first intermediate in the aqueous cleavage of the Ge-O bond of Ge(OH)3-OGe(OH)3 (a cluster model of GeO2) by HF2⁻ with NH4⁺, 3 further explicit waters, etchant at 1 mol/L, its parts already together, associative path; at this point: adduct by B3LYP-D4/C-PCM -> Ge-O distance (bond to the leaving group) 1.935 Å, Ge-F distance (new bond) 1.856 Å, angle between the new bond and the bond to the leaving group 179 degrees
fourth transition state in the aqueous cleavage of the Ge-O bond of GeF3-OSiH3 (a cluster model of SiGe's oxide) by water, 3 further explicit waters, in pure water, associative path; at this point: Ge-O breaks by B3LYP-D4/C-PCM -> Ge-O distance (bond to the leaving group) 2.796 Å, magnitude of the imaginary frequency 58 cm-1
fourth transition state in the aqueous cleavage of the Ge-O bond of Ge(OH)3-OSiH3 (a cluster model of SiGe's oxide) by H2SO4, 3 further explicit waters, etchant at 1 mol/L, its parts already together, associative path; at this point: Ge-O breaks by B3LYP-D4/C-PCM -> Ge-O distance (bond to the leaving group) 2.918 Å, magnitude of the imaginary frequency 57 cm-1
gaseous Ge(OH)3, name: trihydroxogermanium by ωB97X-D3(BJ) -> Ge-O distance (center to ligand) 1.779 Å, O-Ge-O angle 107 degrees
Ge(OH)3-OGe(OH)3 cluster model of GeO2 in the second intermediate state of germanium–oxygen bond scission by HF2⁻ in water, 3 further explicit waters, etchant at 1 mol/L, associative path; at this point: adduct by B3LYP-D4/C-PCM -> Ge-O distance (bond to the leaving group) 1.974 Å, Ge-F distance (new bond) 1.848 Å, angle between the new bond and the bond to the leaving group 179 degrees
GeH3–OH in aqueous solution, unreacted, with the bond to be attacked shown as a dash by B3LYP-D4/C-PCM -> Ge-O distance (bond to the leaving group) 1.828 Å
second transition state in the aqueous cleavage of the Ge-O bond of Ge(OH)3-OSi(OH)3 (a cluster model of SiGe's oxide) by H3PO4, 3 further explicit waters, etchant at 1 mol/L, associative path; at this point: H transfer by B3LYP-D4/C-PCM -> Ge-O distance (bond to the leaving group) 2.012 Å, magnitude of the imaginary frequency 534 cm-1
2nd TS for Ge-O cleavage with HF2⁻(aq) as the etching species and the Ge(OH)2F-OGe(OH)3 cluster standing in for GeO2, 3 further explicit waters, etchant at 1 mol/L, associative path; at this point: Ge-F forms and H transfer by B3LYP-D4/C-PCM -> Ge-O distance (bond to the leaving group) 1.845 Å, magnitude of the imaginary frequency 83 cm-1, Ge-F distance (forming bond) 2.647 Å, angle between the forming bond and the bond to the leaving group 77 degrees
first transition state of Ge-O bond breaking in the aqueous etching of GeO2 by HCl (modeled with the Ge(OH)3-OGe(OH)3 cluster), 3 further explicit waters, etchant at 1 mol/L, its parts already together, associative path; at this point: Ge-Cl forms by B3LYP-D4/C-PCM -> Ge-O distance (bond to the leaving group) 1.783 Å, magnitude of the imaginary frequency 65 cm-1, Ge-Cl distance (forming bond) 2.848 Å, angle between the forming bond and the bond to the leaving group 176 degrees
gaseous GeOF⁻, singlet, anion of: fluorooxogermanium by ωB97X-D3(BJ) -> Ge-O distance 1.669 Å, Ge-F distance 1.864 Å, F-Ge-O angle 106 degrees
the fourth transition state in the aqueous cleavage of the Ge-O bond of Ge(OH)2F-OGe(OH)3 (a cluster model of GeO2) by F⁻, 3 further explicit waters, etchant at 1 mol/L, associative path; at this point: Ge-O breaks by B3LYP-D4/C-PCM -> Ge-O distance (bond to the leaving group) 2.818 Å, magnitude of the imaginary frequency 31 cm-1
first transition state in the aqueous cleavage of the Ge-O bond of Ge(OH)3-OH by F⁻, 3 further explicit waters, etchant at 1 mol/L, associative path; at this point: Ge-F forms by B3LYP-D4/C-PCM -> Ge-O distance (bond to the leaving group) 1.794 Å, magnitude of the imaginary frequency 92 cm-1, Ge-F distance (forming bond) 2.533 Å, angle between the forming bond and the bond to the leaving group 174 degrees
2nd TS for Ge-O cleavage with HF2⁻(aq) as the etching species and the GeCl2(OH)-OGeH3 cluster standing in for GeO2, 3 further explicit waters, etchant at 1 mol/L, associative path; at this point: Ge-F forms and 3 H transfers by B3LYP-D4/C-PCM -> Ge-O distance (bond to the leaving group) 1.822 Å, magnitude of the imaginary frequency 156 cm-1, Ge-F distance (forming bond) 2.391 Å, angle between the forming bond and the bond to the leaving group 81 degrees
gaseous GeOCl2, name: dichlorooxogermanium by ωB97X-D3(BJ) -> Ge-O distance 1.620 Å, Ge-Cl distance (center to ligand) 2.101 Å, Cl-Ge-Cl angle 107 degrees, Cl-Ge-O angle 127 degrees
the first transition state in the aqueous cleavage of the Ge-O bond of Ge(OH)3-OSiH3 (a cluster model of SiGe's oxide) by HF2⁻ with NH4⁺, 3 further explicit waters, etchant at 1 mol/L, its parts already together, associative path; at this point: Ge-F forms by B3LYP-D4/C-PCM -> Ge-O distance (bond to the leaving group) 1.794 Å, magnitude of the imaginary frequency 92 cm-1, Ge-F distance (forming bond) 2.478 Å, angle between the forming bond and the bond to the leaving group 172 degrees
intermediate that forms as HCl cleaves the Ge–O bond of an aqueous Ge(OH)3-OGeH3 cluster representing GeO2, 3 further explicit waters, etchant at 1 mol/L, its parts already together, associative path; at this point: adduct by B3LYP-D4/C-PCM -> Ge-O distance (bond to the leaving group) 1.924 Å, Ge-Cl distance (new bond) 2.380 Å, angle between the new bond and the bond to the leaving group 179 degrees